Ge₂NiF₆ (space group P3̄) | rVV10 (remark: doubtful: the cell may not be fully relaxed) | lowest Γ-point phonon frequency excluding acoustic modes (imaginary reported as negative): -41.60 cm-1
Cs₂SbOF₅ (space group I4mm) | GGA-PBEsol | lowest Γ-point phonon frequency excluding acoustic modes (imaginary reported as negative): 27.93 cm-1 | average ε∞: 2.225 | polarization-averaged long-wavelength refractive index: 1.492 | extraordinary minus ordinary refractive index: 0.013